{"compound": "4H-SiC", "space_group": "P63mc", "system": "Mo on Si's site, 4H polytype, quasi-cubic (k) Si site, neutral, 2 unpaired electrons, averaged over directions", "method": "PBEsol (partly with r²SCAN force constants) + T-matrix and Boltzmann transport", "remark": "the same calculation in r2SCAN missed its lab check; leaves out scattering by the defect's spin or reorientation; from a small supercell, whose images affect the defect strongly", "lattice thermal conductivity at 300 K for a defect concentration of 1 × 10¹⁷ cm⁻³ [W/mK]": 420, "phonon thermal conductivity at 300 K and a defect density of 1 × 10¹⁸ cm⁻³ [W/mK]": 390, "lattice heat conductivity for 1 × 10¹⁹ defects per cubic centimeter at 300 K [W/mK]": 298, "lattice thermal conductivity at 300 K for a defect concentration of 1 × 10²⁰ cm⁻³ [W/mK]": 157}
{"compound": "IGZO (ZnInGaO₄)", "space_group": "R3m, #160", "system": "Au_Ga, ordered structure, neutral charge state, defect concentration 1×10²⁰ cm⁻³", "method": "HSE06 (partly with r²SCAN force constants) + T-matrix and Boltzmann transport", "remark": "the same calculation in r2SCAN missed its lab check; the real, disordered material conducts heat much less well", "in-plane (⊥ c) lattice thermal conductivity at 300 K [W/mK]": 19.0, "c-axis lattice thermal conductivity κL at 300 K [W/mK]": 15.0}
{"compound": "alpha-Al2O3", "space_group": "R-3c", "system": "Fe on Al's site, charge +2, 3 unpaired electrons, no free-carrier scattering, 1e20 defects/cm³, averaged over directions", "method": "PBEsol (partly with r²SCAN force constants) + T-matrix and Boltzmann transport", "remark": "the same calculation in r2SCAN missed its lab check on dopants that give free carriers; the defect's scattering is probably a little low; leaves out scattering by the defect's spin or reorientation", "lattice thermal conductivity at 300 K with defect scattering from force-constant changes only [W/mK]": 32.8}
{"compound": "C", "space_group": "Fd-3m", "system": "interstitial B, neutral, 1 unpaired electron", "method": "HSE06 (partly with r²SCAN force constants) + T-matrix and Boltzmann transport", "remark": "the same calculation in r2SCAN missed its lab check; leaves out scattering by the defect's spin or reorientation; from a small supercell, whose images affect the defect strongly", "lattice thermal conductivity at 300 K for a defect concentration of 1 × 10¹⁷ cm⁻³ [W/mK]": 2600, "phonon thermal conductivity at 300 K and a defect density of 1 × 10¹⁸ cm⁻³ [W/mK]": 2440, "lattice heat conductivity for 1 × 10¹⁹ defects per cubic centimeter at 300 K [W/mK]": 1700, "lattice thermal conductivity at 300 K for a defect concentration of 1 × 10²⁰ cm⁻³ [W/mK]": 719, "lattice part of the thermal conductivity at 300 K with 1 × 10²¹ defects per cm³ [W/mK]": 257}